Calculated properties

Task: estimate the DFT (PBEsol) result for WV2C (space group Cmcm).
Answer: average volume per atom 11.1 Å3/atom